First-principles data

crystal, symmetry, functional, remark, formation energy [eV/atom]
ZrAgGa, "P-62m, hexagonal", PET-MAD-S 1.6 (machine-learned potential), -, -0.26
Cu3In2, "C2/m, monoclinic", PET-OMAD-S (machine-learned potential), -, 0.05
IrPtCuAl3, "Pmm2, orthorhombic", BEEF-vdW, -, -0.17
Hf4CP, "I41md, tetragonal", DFT (PBEsol), -, -0.70
Sr2CuMn3P4, "P-4m2, tetragonal", SOGGA11, doubtful: it includes the strain energy of another functional's geometry, -0.67
MgBeMn4Se6, "P3m1, trigonal", SevenNet-0 (machine-learned potential), -, -0.55
SrSnHf2O6, "P4/mmm, tetragonal", SevenNet-0 (machine-learned potential), -, -2.94
La3Mg4Sc, "P4/mmm, tetragonal", r2SCAN meta-GGA, -, -0.09
In3Ga4P4As3, "R3m, rhombohedral", HSE06 hybrid DFT, -, -0.39
HgSc4As4Se, "R3m, rhombohedral", BLYP, doubtful: it includes the strain energy of another functional's geometry, -0.99
Ti3VAl2N2, "P-3m1, trigonal", r2SCAN meta-GGA, -, -1.20
Nb4Cr2IrRh, "P4/mmm, tetragonal", OFR2, doubtful: it includes the strain energy of another functional's geometry, -0.21
Ni2RhAl4, "R-3m, rhombohedral", HSE06 hybrid DFT, -, -0.87
Ba2RuCdO6, Fm-3m, HSE06 hybrid DFT, -, -1.72
NbTaGe, "P4/nmm, tetragonal", OFR2, -, -0.32
ScInN2, "R-3m, rhombohedral", DFT (PBEsol), -, -0.94